DFT results

At the TPSS level, orthorhombic GeS (Pnma) (remark: doubtful: it includes the strain energy of another functional's geometry) shows a formation energy of -0.31 eV per atom. Measurements on GeS (Pnma) find a formation enthalpy of -69 kJ/mol (orthorhombic). At the GGA-PBEsol level, Cu2 Pt1 (I4/mmm) shows a formation energy of -0.10 eV per atom. At the PBE+D3(BJ) level, Mo2 S1 Se3 (Cm) shows a formation energy of -0.76 eV per atom. According to r²SCAN, Hf1 Nb1 O8 V1 Zr1 (I-4) has a formation energy of -3.25 eV per atom.